DFT results

crystal & symmetry & case & functional & remark & ionization energy [eV] \\
\hline
scheelite-type hafnium germanate(101) surface & - & 13.2 Å film & LDA & - & 6.51 \\
ordered Mg0.5Cd0.5S0.25Te0.75(010) surface & #8 & 8.9 Å film & HSE06 & - & 6.19 \\
manganese fluorotitanate (MnTiF6) & #225 & (001) slab, 7.9 Å film & PBEsol & - & 6.53 \\
Ca5MgS6(010) surface & #12 & 5.9 Å film & TASK & - & 3.92 \\
Na2LiPSe4(100) surface & #82 & 7.1 Å film & r²SCAN & - & 5.99 \\
Sr2Zn3O5 & Immm & (010) surface, 4.2 Å film & r2SCAN+D3(BJ) & - & 4.97 \\
BaZnP & - & film with its surfaces parallel to the (010) planes, about 12 Å thick (on the ordered crystal's own axes), with Cd for the outermost Zn & HSEsol & - & 3.17 \\
ordered Mg0.4Zn0.6S(100) surface & #44 & 5.8 Å film & PBEsol & - & 6.06 \\
HgGaTeI & - & isolated sheet & HISS & doubtful & 6.26 \\
LuO2 & C2/m & (010) surface, 5.3 Å film & TASK & - & 3.50 \\
strontium tellurate (SrTeO4) & - & film with its surfaces parallel to the (100) planes, about 8 Å thick, with Se for the outermost O & r²SCAN & - & 6.09 \\
Sc2Ga3AlN6 & Cmmm & (010) surface, 19.2 Å film & TM & - & 3.81 \\